First-principles data

crystal  symmetry  system  functional  result
tetragonal Rb₂VBr₄Cl₂  No. 139  -  r2SCAN+rVV10  density 3.86 g cm⁻³; ΔE vs. competing phases -1 meV per atom; crystal binding energy relative to isolated atoms 3.31 eV per atom
trigonal NaLi₄I₅  No. 156  -  r2SCAN+rVV10  density 3.90 g cm⁻³; ΔE vs. competing phases 29 meV per atom; crystal binding energy relative to isolated atoms 2.85 eV per atom
orthorhombic La₄B₂Cl₅  No. 71  no spin  DFT (r2SCAN)  density 4.24 g cm⁻³; crystal binding energy relative to isolated atoms 4.98 eV per atom; D(E_F) 0.27 per eV per atom
K2Ti(BO3)2  R-3m  -  r2SCAN+rVV10  density 3.17 g cm⁻³; ΔE vs. competing phases -8 meV per atom; crystal binding energy relative to isolated atoms 6.08 eV per atom
Cs2TlNiO4  P-1  -  r2SCAN+U  density 4.71 g cm⁻³; ΔE vs. competing phases 68 meV per atom
rhombohedral Lu₂CO  No. 166  -  DFT (r2SCAN)  density 11.26 g cm⁻³; crystal binding energy relative to isolated atoms 6.79 eV per atom; D(E_F) 0.038 per eV per atom
tetragonal LiNdTiO₄  No. 129  -  hybrid DFT (HSE06)  density 5.25 g cm⁻³; ΔE vs. competing phases 19 meV per atom
monoclinic Fe₂Hf₅O₁₃  No. 8  -  DFT-PBE  density 7.31 g cm⁻³; ΔE vs. competing phases 72 meV per atom; crystal binding energy relative to isolated atoms 6.97 eV per atom
tetragonal LaLu₄S₅  No. 139  no spin  DFT (r2SCAN)  density 8.04 g cm⁻³; crystal binding energy relative to isolated atoms 5.68 eV per atom; D(E_F) 0.45 per eV per atom
orthorhombic CsMn₂F₆  No. 74  -  r2SCAN+U  density 3.97 g cm⁻³; ΔE vs. competing phases -1 meV per atom
orthorhombic Ca₃La₃Sb₄  No. 26  -  DFT (r2SCAN)  density 4.94 g cm⁻³; ΔE vs. competing phases 70 meV per atom; crystal binding energy relative to isolated atoms 4.02 eV per atom; D(E_F) 0.50 per eV per atom
anti-K2NiF4-type Ba₄As₂O  -  -  DFT (r2SCAN)  density 5.14 g cm⁻³; ΔE vs. competing phases -18 meV per atom; crystal binding energy relative to isolated atoms 4.16 eV per atom